Computed values

1. monoclinic hafnium oxide [P21/c, monoclinic], Cd incorporated on the Hf sublattice, μ_tot(q = -1) = 1 μB, μ_tot(q = -2) = 0 μB: HSE (remark: one charge is never the lowest (negative U); the carrier changes its orbital on the way; such barriers missed their lab check, and real ones can be far lower) classical barrier for electron capture at charge state -1 (configuration-coordinate diagram) 1.67 eV
2. tetragonal (P42/nmc) Hf0.5Zr0.5O2 with Ca on 6.25% of the cation sites and compensating vacancies on 3.12% of the O sites, stress-free, one quasi-random Hf15Zr15Ca2O62 cell: r2SCAN+rVV10 (remark: not checked against measurements; the tetragonal cell is distorted, and is tetragonal only on average) one third of the trace of the optical dielectric tensor 4.79
3. wurtzite GaN with La on 4.17% of the cation sites, stress-free, one quasi-random Ga46La2N48 cell: GGA-PBEsol (remark: not checked against measurements) lattice parameter a 3.215 Å, c-axis length 5.227 Å
4. I* on Si-terminated C54-TiSi2(111) (Si precoverage 8.8 nm⁻²), 1.36 nm² of surface per periodic cell: rev-vdW-DF2 (remark: this method missed its lab check on clean surfaces) adsorption energy (negative values indicate binding) -2.25 eV, adsorption energy relative to that on the clean surface (positive = destabilized) 0.21 eV
5. gaseous NH2Cl⁺, doublet, cation of: chloroamine: ωB97X-D3(BJ) Hirshfeld charge on N 0.08 e, Hirshfeld charge per H atom 0.24 e, Hirshfeld charge on Cl 0.44 e, Hirshfeld spin density on N 0.55, unpaired spin population on each hydrogen from Hirshfeld analysis 0.02, Hirshfeld spin density on Cl 0.41
6. amorphous SiO2 with 4.1 OH per nm², reaction [CHO2]* + Hf(NMe2)4 → NMe2* + [CHO2]Hf(NMe2)3 (Hf(NMe2)4 = tetrakis(dimethylamido)hafnium) at a full inhibitor layer of HCOOH (bound by HCOOH + OH* → CHO2* + H2O; 4.1 per nm²), 1.45 nm² cell, gas at 10 Pa: transition-state theory on rev-vdW-DF2//r2SCAN+rVV10 (remark: not checked against measurements; an unconfirmed saddle; one patch of a glass that a learned potential made; the slab has a lower form; with estimated vibrations) log10(k/s⁻¹) from the adsorbed state at 250 °C 2.0
7. gaseous Fe(CO)4, name: tetracarbonyliron: ωB97M-V//ωB97X-D3(BJ) (remark: not checked against measurements; the double hybrid and the other functionals disagree; a ground state's spin is unsure) vertical electron affinity 1.37 eV
8. amorphous phase of In-Ga-Zn-O with 1:3:2 cation stoichiometry, In atom (bonded to 6 O; 2.98 Å from the defect) at an O vacancy holding two H (charge +2; as one H on metal and a hydroxyl; the missing O was bonded to 2 Ga and 1 Zn; nearest metals Ga at 1.9 Å, Ga at 2.0 Å, Zn at 2.9 Å, Ga at 3.3 Å and Ga at 3.3 Å): r²SCAN (remark: such values missed their lab check, which had only other elements; a learned potential made the glass) ¹¹⁵In nuclear quadrupole coupling constant (C_Q) 305 MHz, electric-field-gradient (EFG) asymmetry η 0.54
9. the gas-phase protolysis SiH3N(CH3)2 + N2H4 → SiH3NHNH2 + HN(CH3)2: ωB97X-D3(BJ) entropy of reaction at 298 K and 1 bar 8.7 J/(mol K), ZPE correction to ΔH_rxn -0.1 kJ mol⁻¹
10. gas-phase reaction InF3(NCMe) → InF3 + MeCN, NCMe: acetonitrile: a collision-limit estimate on CCSD(T)//PBE0-D3(BJ) (remark: not checked against measurements) log10(k∞,max/s⁻¹) at 200 °C 4.7, log10(k∞,max/s⁻¹) at 300 °C 6.8, log10(k∞,max/s⁻¹) at 400 °C 8.3
11. [Pb(C2H3N3)(H2O)5]²⁺ dissolved in water, pentagonal pyramidal, singlet, ligand bound by 1 ring N, protonated at ring N; ligand, in any protonation state: 1,2,4-triazole: B3LYP-D4/C-PCM with 12 explicit outer waters average distance from lead to the nitrogen donor in the ligand's ring 2.459 Å, average Pb–O distance to the coordinated water molecules 2.688 Å, total number of HBs donated to the outer solvating waters 9, number of hydrogen bonds accepted from outer-sphere water molecules 1
12. elementary step AlH2Br* + * → AlHBr* + H* on Mo(110): rev-vdW-DF2 (remark: this method puts whole depositions too far uphill; a bond is so stretched that an adsorbate may be little more than its pieces) ΔE_rxn (species adsorbed separately) -0.24 eV
13. gas-phase dissociative electron attachment e⁻ + GaMe2(NC4H8) → GaMe(NC4H8)⁻ + CH3, ligand: pyrrolidino: B2GP-PLYP-D3(BJ)//ωB97X-D3(BJ) (remark: not checked against measurements) thermodynamic threshold (T = 0 K) 2.00 eV
14. a free-standing (100) film of 12 cation layers cut from polar orthorhombic (Pca21) ZrO2, polar axis c, bare: r2SCAN+rVV10 (remark: not checked against measurements) mean cation–O bond length for 2-coordinate O at the surface 2.02 Å, average q_Bader of surface O bound to 2 cations -1.27 e, mean cation–O bond length for 3-coordinate O at the surface 2.09 Å, average q_Bader of surface O bound to 3 cations -1.32 e, mean cation–O bond length for 4-coordinate O at the surface 2.24 Å, average q_Bader of surface O bound to 4 cations -1.35 e
15. Ge(100)(2×1) with two Br atoms per dimer (one on each Ge), etch step (*Ge)2(*GeBr)GeBr + Br2(g) → (*Ge)2GeBr2 + *GeBr2 (Br2 breaking the Ge-Ge dimer bond), computational cell spanning 1.28 nm² in the surface plane: transition-state theory on r2SCAN+rVV10 (remark: this method missed its lab check on barriers; a lower path may exist) log10 of the reaction rate per free site in s⁻¹ from the gas phase at 1 Torr and 25 °C -4.7, log10 of the reaction rate per free site in s⁻¹ from the gas phase at 1 Torr and 250 °C -1.8, log10 of the reaction rate per free site in s⁻¹ from the gas phase at 1 Torr and 600 °C -0.1, log₁₀ of the surface reaction rate constant k (s⁻¹) from the adsorbed state at 25 °C 2.0, log₁₀ of the surface reaction rate constant k (s⁻¹) from the adsorbed state at 250 °C 6.4, log₁₀ of the surface reaction rate constant k (s⁻¹) from the adsorbed state at 600 °C 8.7
16. Si-terminated hexagonal MoSi2(10-11) with adsorbed C2: rev-vdW-DF2 net adsorbate charge (Bader partitioning of the electron density) -2.31 e, adsorption-induced work function change at a coverage of one adsorbate per 1.07 nm² -0.06 eV, highest unscaled harmonic adsorbate frequency ω_max 1415 cm⁻¹